Simulation summary

Crystal & System & Functional & Remark & (-1/-2) charge transition level above the VBM of monoclinic HfO$_2$ [eV] & (-2/-3) charge transition level above the VBM of monoclinic HfO$_2$ [eV] \\
\hline
W on Hf's site near the interface of monoclinic HfO2(001) on amorphous SiO2 & 1.1 Å into the monoclinic HfO2 from interface 2, at a site bonded to 7 O & HISS & one site in one model; includes a wider rearrangement of the stack; the same calculation in HSE06 missed its lab check & 6.35 & 6.40 \\